Simulation summary

[PBE+U] TmNi₃Al₄O₁₂ (No. 204): a = 7.161 Å
[DFT-PBE] TiMoN2 (R-3m), at 6 GPa: a = 2.989 Å, c-axis length = 14.99 Å, ρ_calc = 7.379 g/cm³, average nearest-neighbour interatomic distance = 2.110 Å, smallest first-neighbour distance of titanium = 2.088 Å, maximum distance from Ti to its first-shell neighbors = 2.088 Å